Simulation summary

C<sub>4</sub>H<sub>4</sub>O<sub>6</sub>Pb (P2<sub>1</sub>2<sub>1</sub>2<sub>1</sub>) | r2SCAN+rVV10 | compression modulus 38 GPa
CuZn3 (P63/mmc) | DFT-r2SCAN (remark: metallic, and in good metals electrons carry most of the heat) | κ<sub>e</sub> (Wiedemann–Franz, 300 K) 190 W/m-K | B/G ratio 2.03 | P-wave velocity V<sub>P</sub> 4.85 km/s | transverse speed of sound 2.64 km/s | average sound velocity 2.95 km/s | θ<sub>Debye</sub> 372 K | theoretical minimum κ<sub>L</sub> 1.0 W/m-K
Ni<sub>2</sub>FeTi<sub>3</sub>(PO<sub>4</sub>)<sub>6</sub> (R3) | r2SCAN+U shifted to the HSE06 gap | n<sub>∞</sub> 1.95 | ε<sub>inf</sub> 3.81 | refractive index at 589 nm 1.90 | zero-frequency electronic birefringence Δn(0) 0.166 | birefringence Δn at 589 nm 0.054 | direct-transition absorption onset at α = 1 × 10⁴ cm⁻¹ 0.97 eV
Ti<sub>2</sub>W (P-3m1) | DFT-r2SCAN | N(E<sub>F</sub>) with SOC 1.03 per eV per atom | cohesive energy E<sub>c</sub> including the spin-orbit interaction 5.61 eV/atom
9R-barium ruthenate | r2SCAN + SOC | MCA constant -7.23 MJ/m³ | magnetic anisotropy ΔE -4.7 meV per magnetic atom
AgNiIrF<sub>6</sub> (P-31c) | r2SCAN+U | logarithmic volume derivative of the magnetic moment 0.01 | bulk modulus under hydrostatic loading 50.6 GPa
RbAg<sub>2</sub>FeF<sub>8</sub> (P-1) | r2SCAN+U | maximum spin moment within an atomic sphere 4.03 Bohr magnetons
Tl2HgMnCl6 (C2/m) | r2SCAN+U+rVV10 | magnetization M 0.00 μB per atom
Sr<sub>2</sub>Ir<sub>2</sub>Cu (Immm) | DFT-r2SCAN | average interband dielectric loss factor ε″ over the 800–2500 nm band 22
ZrZnSb<sub>2</sub> (Amm2) | DFT-r2SCAN | enthalpy of formation -0.42 eV/atom
Sr<sub>2</sub>Rh<sub>4</sub>InBi<sub>3</sub> (P-4m2) | DFT-r2SCAN | N(E<sub>F</sub>) with SOC 0.64 per eV per atom
NbMn<sub>2</sub>Ga<sub>5</sub> (I4/mmm) | DFT-r2SCAN | cell volume per atom 14.7 Å³/atom